Compound	Symmetry	Case	Functional	Remark	Result
Ge3Se2S	No. 38	-0.8% equibiaxial strain in (001)	r2SCAN-L	-	N(E) within ~0.2 eV of E_F 0.072 states/eV per atom
Nb5W4Co	No. 123	-	r2SCAN+rVV10	not the ground state; doubtful	V/N 16.2 Å^3/atom
SrTaO3	I4/mcm	-	r2SCAN	-	lattice parameter a 5.698 Å; c 8.090 Å; crystallographic density D_x 8.004 g/cc; average nearest-neighbor distance ⟨d_NN⟩ 2.166 Å
ZnHfO3	No. 167	-	MACE-MPA-0 (machine-learned potential)	without LO-TO splitting	highest phonon wavenumber at q = 0 (without LO–TO splitting) 723 cm⁻¹